Formula & Symmetry & Case & Method & Remark & Result \\
\hline
Sc3In3SnSe8 & R-3m & at 1 GPa & r²SCAN & - & electronic density of states near the Fermi level (within about 0.4 eV) 0.173 states/eV per atom \\
Cr3CP & Cmcm & no spin & GGA-PBEsol & - & electronic density of states near the Fermi level (within about 0.4 eV) 1.019 states/eV per atom; energy relative to the FM-initialized state 0.85 meV per Cr atom \\
YHf3N4 & P63/mmc & - & HSE & - & electronic density of states near the Fermi level (within about 0.4 eV) 0.245 states/eV per atom; shear modulus (VRH average) 168.8 GPa; E$_{Hill}$ 412.2 GPa; C$_{11}$ 465.8 GPa; C$_{12}$ 131.8 GPa; C$_{13}$ 140.0 GPa \\
Mn$_{6}$S$_{4}$SeTe & Cm & - & LDA & not the ground state & electronic density of states near the Fermi level (within about 0.4 eV) 0.568 states/eV per atom; spin polarization near the Fermi level -47.48 %; maximum atom-resolved spin moment 4.648 Bohr magnetons \\
MnFeCoNi & Pmmm & - & MS2 & - & electronic density of states near the Fermi level (within about 0.4 eV) 0.807 states/eV per atom; spin polarization near the Fermi level -4.95 %; maximum atom-resolved spin moment 3.030 Bohr magnetons \\
NpNi2Ge2 & P4/mmm & +1.5% uniaxial strain along [001] & LDA & doubtful: the result may owe much to the strain of another method's geometry & electronic density of states near the Fermi level (within about 0.4 eV) 1.872 states/eV per atom \\
In5H9 & I4mm & - & MN15-L & - & electronic density of states near the Fermi level (within about 0.4 eV) 0.188 states/eV per atom \\
Co$_{6}$LiZnGa$_{4}$ & I4/mmm & - & GGA-PBEsol & - & electronic density of states near the Fermi level (within about 0.4 eV) 0.896 states/eV per atom \\
Sn$_{3}$Si$_{4}$C$_{5}$ & P3m1 & - & r²SCAN & - & electronic density of states near the Fermi level (within about 0.4 eV) 0.172 states/eV per atom \\
Hf$_{3}$TiTa$_{4}$Si$_{4}$ & Amm2 & -2% uniaxial strain along [010] & r²SCAN & - & electronic density of states near the Fermi level (within about 0.4 eV) 0.450 states/eV per atom; strain energy E$_{s}$ 8.049 meV/atom; applied uniaxial stress (σ > 0 for tension) -7.538 GPa \\
TaNb$_{3}$Co$_{4}$P$_{4}$ & Pm & - & GGA-PBEsol & - & electronic density of states near the Fermi level (within about 0.4 eV) 0.699 states/eV per atom \\
Fe$_{5}$Co$_{6}$Pb & Immm & on the lattice of Fe5Co6Ga & HSE & - & electronic density of states near the Fermi level (within about 0.4 eV) 0.119 states/eV per atom; spin polarization near the Fermi level 67.79 %; maximum atom-resolved spin moment 3.288 Bohr magnetons \\
NiPdPb$_{2}$O$_{8}$ & Imm2 & - & TPSS & doubtful: the average over energy may be far from the value at the Fermi level itself, and can even change the other way & electronic density of states near the Fermi level (within about 0.4 eV) 0.422 states/eV per atom \\
Zr2Ti2Fe2As3 & P1 & - & GGA-PBEsol & - & electronic density of states near the Fermi level (within about 0.4 eV) 0.668 states/eV per atom; energy per atom referenced to the Amm2 atomic arrangement 25.96 meV/atom \\
Sc$_{5}$Ge$_{3}$ & P6$_{3}$/mcm & -3% biaxial strain in the (0001) plane & GGA-PBEsol & doubtful: the average over energy may be far from the value at the Fermi level itself, and can even change the other way & electronic density of states near the Fermi level (within about 0.4 eV) 0.598 states/eV per atom \\
CoCd2 & Fddd & - & vdW-DF2 & - & electronic density of states near the Fermi level (within about 0.4 eV) 0.608 states/eV per atom; spin polarization near the Fermi level -32.29 %; maximum atom-resolved spin moment 1.111 Bohr magnetons \\